Calculated properties

Crystal	System	Method	Remark	Result
dried amorphous SiO2, with strained, exposed Si and 1.4 free OH per nm²	O atom (in C6H15O3Si; bonded to C and Si; accepting an H bond from O) of reacted Si(OEt)4 (split into C6H15O3Si (on O) and C2H5O (on Si)), coverage 0.69 per nm²	PBEsol ΔSCF on r²SCAN+rVV10 geometries	its lab check passed, but had no case like this; one small patch, and a learned potential made the glass; the surface is metastable, as it has a lower form; other products may be lower	O 1s XPS binding energy referred to the vacuum level of the surface before adsorption and calibrated to a single measured peak 538.25 eV; O 1s relative binding energy (substrate line set to zero) 0.07 eV
amorphous HfO2 surface at a coverage of 6.7 OH per nm²	O atom (bonded to C and Si, and to Hf of the surface) of intact adsorbed SiMe3(OMe), surface concentration Γ = 0.84 nm⁻²	PBEsol ΔSCF on r²SCAN+rVV10 geometries	its lab check passed, but had no case like this; one small patch, and a learned potential made the glass	O 1s XPS binding energy referred to the vacuum level of the surface before adsorption and calibrated to a single measured peak 537.35 eV; O 1s relative binding energy (substrate line set to zero) 2.83 eV
amorphous Al2O3 with 7.2 OH per nm²	surface O atom (bonded to H, and to Si of the adsorbate; donating an H bond to O; 1.2 Å below the adsorbate-free surface's top heavy atom) beside reacted SiH2 (turned into H3OSi (with OH from the slab, on Al)), coverage 0.90 per nm²	r²SCAN ΔSCF on r²SCAN+rVV10 geometries	its lab check passed, but had no case like this; one small patch, and a learned potential made the glass; the surface is metastable, as it has a lower form; other products may be lower	O 1s XPS binding energy referred to the vacuum level of the surface before adsorption and calibrated to a single measured peak 537.08 eV; O 1s relative binding energy (substrate line set to zero) 1.05 eV; O 1s initial-state shift vs. the substrate line 0.55 eV; final-state (screening) contribution to the O 1s binding energy shift from the substrate line 0.50 eV